First-principles data

amorphous In-Ga-Zn oxide (In:Ga:Zn = 2:2:1), O atom (bonded to 3 In and 1 Ga; 3.00 Å from the defect) at interstitial H (charge +1; as a hydroxyl; nearest metals In at 2.5 Å, In at 2.7 Å, In at 2.7 Å, In at 2.7 Å and Zn at 2.7 Å) by LAK on r2SCAN geometries (remark: such values missed their lab check; a learned potential made the glass; includes a lasting rearrangement of the glass) → quadrupole coupling C_Q of ¹⁷O -0.57 MHz
the reaction RuF* → Ru* + F* on Al-terminated RuAl(100) by harmonic transition-state theory on optB88-vdW//rev-vdW-DF2 (remark: the same calculation in rev-vdW-DF2 missed its lab check on barriers; an earlier saddle may be higher) → log10 of the forward rate constant in s⁻¹ (200 °C) 13.0, log10 of the forward rate constant in s⁻¹ (300 °C) 12.9, log10 of the forward rate constant in s⁻¹ (400 °C) 12.8, log10 of the backward rate constant in s⁻¹ (300 °C, per site at unit coverages) 5.7
bare hexagonal La2O3(0001), Si atom (in C3H9Si; bonded to 3 C, and to O of the surface) of the adsorbed product of the step SiMe3(NMe2) → SiMe3* + NMe2*, coverage 0.83 per nm² by r2SCAN ΔSCF on r2SCAN+rVV10 geometries (remark: not checked against measurements; the product may have lower forms) → initial-state part of the Si 2p3/2 shift (relative to Si bonded to N and 3 C in gaseous SiMe3(NMe2)) 0.55 eV
Mo(321) with adsorbed BBB by rev-vdW-DF2 (remark: this method missed its lab check) → formation energy (against BH3(g) and H2(g)) -4.79 eV
amorphous In-Ga-Zn oxide (In:Ga:Zn = 2:1:1), O atom (of a hydroxyl; neighbours In at 2.20 Å (which has 5 O), Zn at 2.27 Å (4 O), In at 2.49 Å (6 O); H at 0.977 Å; 0.98 Å from the defect) at interstitial H (charge +1; as a hydroxyl; nearest metals Zn at 2.6 Å, In at 2.6 Å, In at 2.6 Å, Zn at 3.0 Å and Ga at 3.0 Å) by r²SCAN (remark: not checked against measurements; a learned potential made the glass; without the cell's charged background, about 0.2 eV higher per unit of positive charge; with the core hole its sign may differ) → initial-state O 1s binding-energy shift (relative to its element's mean in the defect-free film) 1.00 eV, initial-state O 1s binding-energy shift (relative to the same atom without the defect) 1.11 eV
a-HfO2 slab with 6.7 surface OH per nm², (ethylcyclopentadienyl)(pyrrolyl)ruthenium adsorbed, A = 1.19 nm² per cell by transition-state theory on optB88-vdW//r2SCAN+rVV10 (remark: not checked against measurements; one patch of a glass that a learned potential made) → Arrhenius activation energy of molecular desorption (250 °C) 1.84 eV, log10 of the rate constant of molecular desorption in s⁻¹ (150 °C) -3.3, log10 of the rate constant of molecular desorption in s⁻¹ (250 °C) 0.9, log10 of the rate constant of molecular desorption in s⁻¹ (350 °C) 3.8, log10 of the rate constant of molecular desorption in s⁻¹ (450 °C) 5.8
the second transition state in the aqueous cleavage of the Si-O bond of Si(CH3)3-OSi(OH)3 (a cluster model of a silylated oxide or low-k film) by acetic acid, 3 further explicit waters, etchant at 1 mol/L, associative path; at this point: Si-O breaks and H transfer by ωB97M-V/SMD//B3LYP-D4 → Si-O Wiberg bond order (bond to the leaving group) 0.30, intrinsic atomic orbital charge on the central Si 1.48 e, intrinsic atomic orbital charge on the leaving O -0.98 e
HfO2:Ti (Pca2₁, Ti on 12.5% of cation sites), (001) epitaxial film, 0% biaxial strain, alloy modeled by one Hf28Ti4O64 SQS by DFT-LDA (remark: not checked against measurements) → lattice constant a 5.156 Å, lattice constant b 4.937 Å, lattice constant c 4.968 Å
a-SiO2 slab with 4.1 surface OH per nm², reaction O-H* + MoCl5 → O-MoCl4* + HCl at a full inhibitor layer of butanoic acid (bound by nPrCOOH + OH* → C4H7O2* + H2O; 3.4 per nm²), A = 1.45 nm² per cell by r2SCAN+rVV10 (remark: not checked against measurements; one patch of a glass that a learned potential made; the slab has a lower form) → reaction energy (from the separated reactants to the adsorbed products) 1.14 eV
TiN(001)/a-ZrO2/TiN(001) (+5.2 O/nm²), model's 4 Ti atoms bonded to five N and two O in the electrode in a stack by PBEsol on r2SCAN geometries (remark: atoms' shifts narrowly missed their lab check; one small model of the interface) → mean initial-state Ti 2p binding-energy shift (relative to the mean line inside the electrode) 0.85 eV, lowest initial-state Ti 2p binding-energy shift (relative to the mean line inside the electrode) 0.81 eV, highest initial-state Ti 2p binding-energy shift (relative to the mean line inside the electrode) 0.94 eV
amorphous Si3N4 with surface densities of 4.3 NH2 and 4.3 NH per nm², RuO4 adsorbed on a full inhibitor layer of methanesulfonic acid (bound by MeSO3H + NH2* → CH3SO3* + NH3; 3.4 per nm²), A = 1.16 nm² per cell by HSE06-D3(BJ)//r2SCAN+rVV10 (remark: not checked against measurements; one patch of a glass that a learned potential made; the slab has a lower form) → molecular adsorption energy (negative if bound) -0.60 eV
amorphous In2O3, In atom (bonded to 6 O at 2.03 to 2.36 Å), defect-free, quenched sample 1 by r2SCAN with semicore states (remark: such values missed their lab check, which had only other elements; a learned potential made the glass) → quadrupole coupling C_Q of ¹¹⁵In -287 MHz